Compound  Space group  Functional  Calculated band gap Eg [eV]
ZrHf3Si2Ge2  Pmm2  optB88-vdW  0.0